DFT results

near-interface Si vacancy at SiO<sub>2</sub> on Si(001) (model 3), 4.9 Å into the Si from interface 1, at a site bonded to 4 Si by r2SCAN meta-GGA (remark: one site in one model; a metastable level in HSE06; a nearby site is lower; a lower state of another sort isn't counted; a broken-symmetry spin state; the same calculation in HSE06 missed its lab check) => (0/-2) charge transition level above the Si VBM 0.52 eV
Si dangling bond (backed by two N and one O) with the Si replaced by Sb, near the Si<sub>4</sub>O<sub>5</sub>N<sub>2</sub>/Si(001) interface, 4.1 Å into the amorphous Si4O5N2 from interface 1 by TASK (remark: one site in one model; one charge is only metastable; includes a wider rearrangement of the stack; the same calculation in HSE06 missed its lab check) => (0/-1) charge transition level above the Si VBM 1.27 eV
interstitial H near the HfO<sub>2</sub>/Si(001) interface, 0.1 Å into the amorphous HfO2 from interface 2, the lower (001) face of Si against HfO2, bonded to 2 Si at charge +1, bonded to 1 Si at charge -1 by r2SCAN meta-GGA (remark: one site in one model; a metastable level in HSE06; its rebonding leaves an atom further out short of a bond; the same calculation in HSE06 missed its lab check) => (+1/0) charge transition level above the Si VBM 0.34 eV
near-interface N vacancy in Si<sub>2</sub>N<sub>2</sub>O/Si(001), 0.2 Å into the Si from interface 1, at a site bonded to 3 Si by TASK (remark: one site in one model; the same calculation in HSE06 missed its lab check) => (0/-1) charge transition level above the Si VBM 0.51 eV
interstitial H near the interface of HfO2/SiO2 on Si(001), 1.4 Å into the amorphous SiO2 from interface 1, the upper (001) face of Si against SiO2, bonded to 2 Si at charge +1, bonded to 1 Si at charge -1 by r2SCAN meta-GGA (remark: one site in one model; its rebonding leaves an atom further out short of a bond; the same calculation in HSE06 missed its lab check) => (0/-1) charge transition level above the Si VBM 0.64 eV
a Si vacancy near the interface of Al2O3 on Si(001), 4.6 Å into the Si from interface 2, the lower (001) face of Si against Al2O3, at a site bonded to 4 Si by HSE06 hybrid DFT (remark: one site in one model; a metastable level; a nearby site is lower; a lower state of another sort isn't counted; not converged with the cell's size; this method missed its lab check) => (0/-2) charge transition level above the Si VBM 0.82 eV
Si2N• center near the Si<sub>3</sub>N<sub>4</sub>/Si(001) interface, 3.3 Å into the amorphous Si3N4 from interface 2 by TASK (remark: one site in one model; one charge is only metastable; the glass itself may hold the carrier; the same calculation in HSE06 missed its lab check) => (0/-1) charge transition level above the Si VBM -0.75 eV